Computed values

With r²SCAN, we obtain for Hf2AlSi (#38) a nearest-neighbour bond length d(Al–Si) of 2.47 angstrom and a nearest-neighbour bond length d(Hf–Si) of 2.76 angstrom. With r²SCAN, we obtain for Na2PbV2O7 (R32) a nearest-neighbour bond length d(V–O) of 1.69 angstrom, a nearest-neighbour bond length d(Na–O) of 2.25 angstrom and a nearest-neighbour bond length d(Pb–O) of 2.52 angstrom. Calculations on Sr3Ac2UP6 (#12) with r²SCAN+rVV10 yield a nearest-neighbour bond length d(U–P) of 2.71 angstrom, a nearest-neighbour bond length d(Sr–P) of 3.05 angstrom and a nearest-neighbour bond length d(Ac–P) of 3.07 angstrom. With r²SCAN, we obtain for MgRh8 (I4/mmm) a closest Rh–Rh contact distance of 2.65 angstrom and a nearest-neighbour bond length d(Mg–Rh) of 2.72 angstrom. With r²SCAN, we obtain for YCo9Si4 (#140) a closest Co–Co contact distance of 2.25 angstrom, a nearest-neighbour bond length d(Co–Si) of 2.28 angstrom and a nearest-neighbour bond length d(Y–Co) of 3.10 angstrom. With r²SCAN, we obtain for Sr2BiHfO6 (#14) a nearest-neighbour bond length d(Hf–O) of 2.08 angstrom, a nearest-neighbour bond length d(Bi–O) of 2.23 angstrom and a nearest-neighbour bond length d(Sr–O) of 2.50 angstrom. With r²SCAN+rVV10, we obtain for Ca5Sn2Sb6 (#55) a nearest-neighbour bond length d(Sn–Sb) of 2.82 angstrom and a nearest-neighbour bond length d(Ca–Sb) of 3.14 angstrom. With r²SCAN+rVV10, we obtain for RaCeCuS3 (#63) a nearest-neighbour bond length d(Cu–S) of 2.33 angstrom, a nearest-neighbour bond length d(Ce–S) of 2.79 angstrom and a nearest-neighbour bond length d(Ra–S) of 3.23 angstrom. Calculations on CsUTaS6 (P312) with r²SCAN+rVV10 yield a nearest-neighbour bond length d(Ta–S) of 2.44 angstrom, a nearest-neighbour bond length d(U–S) of 2.54 angstrom and a nearest-neighbour bond length d(Cs–S) of 3.48 angstrom. With r²SCAN, we obtain for lanthanum vanadate (LaVO4) (#88) a nearest-neighbour bond length d(V–O) of 1.72 angstrom and a nearest-neighbour bond length d(La–O) of 2.52 angstrom. With r²SCAN, we obtain for TiTaZn4 (#216) a closest Zn–Zn contact distance of 2.49 angstrom, a nearest-neighbour bond length d(Ta–Zn) of 2.92 angstrom and a nearest-neighbour bond length d(Ti–Zn) of 2.92 angstrom. Calculations on SrPt2AlSn (P4/nmm) with r²SCAN yield a nearest-neighbour bond length d(Pt–Al) of 2.55 angstrom, a nearest-neighbour bond length d(Pt–Sn) of 2.67 angstrom and a nearest-neighbour bond length d(Sr–Sn) of 3.40 angstrom. With r²SCAN, we obtain for Li2PbO2 (#2) a nearest-neighbour bond length d(Li–O) of 1.86 angstrom and a nearest-neighbour bond length d(Pb–O) of 2.16 angstrom. With r²SCAN, we obtain for Ag4SF2 (#10) a nearest-neighbour bond length d(Ag–F) of 2.31 angstrom and a nearest-neighbour bond length d(Ag–S) of 2.49 angstrom. Calculations on Ca2Ir2Zn3 (#12) with r²SCAN yield a nearest-neighbour bond length d(Ir–Zn) of 2.53 angstrom and a nearest-neighbour bond length d(Ca–Ir) of 2.91 angstrom. With r²SCAN, we obtain for Sr2Pd2Ga (#43) a nearest-neighbour bond length d(Pd–Ga) of 2.55 angstrom and a nearest-neighbour bond length d(Sr–Pd) of 3.16 angstrom. With r²SCAN+U, we obtain for BiVO(PO4) (#2) a nearest-neighbour bond length d(P–O) of 1.52 angstrom, a nearest-neighbour bond length d(Bi–O) of 2.12 angstrom and a nearest-neighbour bond length d(V–O) of 2.12 angstrom. Calculations on Ag3NpI2Br6 (C2/m) with r²SCAN+rVV10 yield a nearest-neighbour bond length d(Np–Br) of 2.77 angstrom and a nearest-neighbour bond length d(Ag–I) of 2.80 angstrom. With r²SCAN, we obtain for Ba3Pd3Zn8 (#71) a nearest-neighbour bond length d(Pd–Zn) of 2.57 angstrom, a nearest-neighbour bond length d(Ba–Pd) of 3.22 angstrom and a nearest-neighbour bond length d(Ba–Zn) of 3.33 angstrom. With r²SCAN, we obtain for RaCdAs2O7 (#2) a nearest-neighbour bond length d(As–O) of 1.66 angstrom, a nearest-neighbour bond length d(Cd–O) of 2.22 angstrom and a nearest-neighbour bond length d(Ra–O) of 2.74 angstrom. Calculations on Sr2NiPd3Sb4 (#115) with r²SCAN yield a nearest-neighbour bond length d(Ni–Sb) of 2.64 angstrom, a nearest-neighbour bond length d(Pd–Sb) of 2.64 angstrom and a nearest-neighbour bond length d(Sr–Ni) of 3.45 angstrom. With r²SCAN+U, we obtain for Ba2ScMoO6 (#136) a nearest-neighbour bond length d(Mo–O) of 1.92 angstrom, a nearest-neighbour bond length d(Sc–O) of 2.08 angstrom and a nearest-neighbour bond length d(Ba–O) of 2.89 angstrom. With r²SCAN+rVV10, we obtain for RbLuMnSe3 (Cmcm) a nearest-neighbour bond length d(Mn–Se) of 2.47 angstrom, a nearest-neighbour bond length d(Lu–Se) of 2.82 angstrom and a nearest-neighbour bond length d(Rb–Se) of 3.43 angstrom. Calculations on C16H13BrN2O4S (#2) with r²SCAN+rVV10 yield a nearest-neighbour bond length d(H–N) of 1.03 angstrom, a nearest-neighbour bond length d(C–H) of 1.08 angstrom, a nearest-neighbour bond length d(C–O) of 1.22 angstrom, a nearest-neighbour bond length d(C–N) of 1.30 angstrom, a closest C–C contact distance of 1.37 angstrom and a nearest-neighbour bond length d(C–S) of 1.70 angstrom. Calculations on Ba2LaF8 (#139) with r²SCAN yield a nearest-neighbour bond length d(La–F) of 2.44 angstrom, a nearest-neighbour bond length d(Ba–F) of 2.65 angstrom and a closest F–F contact distance of 2.73 angstrom. With r²SCAN, we obtain for Ba4AmIr3O12 (#12) a nearest-neighbour bond length d(Ir–O) of 1.96 angstrom, a nearest-neighbour bond length d(Am–O) of 2.18 angstrom and a nearest-neighbour bond length d(Ba–O) of 2.73 angstrom. Calculations on RbLi2ScBr6 (#148) with r²SCAN+rVV10 yield a nearest-neighbour bond length d(Sc–Br) of 2.65 angstrom, a nearest-neighbour bond length d(Li–Br) of 2.68 angstrom and a nearest-neighbour bond length d(Rb–Br) of 3.41 angstrom. Calculations on Pd6Cu2Sb (#12) with r²SCAN yield a nearest-neighbour bond length d(Pd–Cu) of 2.51 angstrom and a nearest-neighbour bond length d(Pd–Sb) of 2.60 angstrom. Calculations on uranium antimonide (USb) (#166) with r²SCAN+rVV10 yield a nearest-neighbour bond length d(U–Sb) of 3.14 angstrom. With r²SCAN+rVV10, we obtain for CaAuScTe3 (#63) a nearest-neighbour bond length d(Au–Te) of 2.70 angstrom, a nearest-neighbour bond length d(Sc–Te) of 2.95 angstrom and a nearest-neighbour bond length d(Ca–Te) of 3.27 angstrom. With r²SCAN, we obtain for RbSbO(OH)4 (#2) a nearest-neighbour bond length d(O–H) of 0.97 angstrom, a nearest-neighbour bond length d(Sb–O) of 1.97 angstrom and a nearest-neighbour bond length d(Rb–O) of 2.94 angstrom. Calculations on CaZn5 (#62) with r²SCAN yield a closest Zn–Zn contact distance of 2.50 angstrom and a nearest-neighbour bond length d(Ca–Zn) of 3.10 angstrom.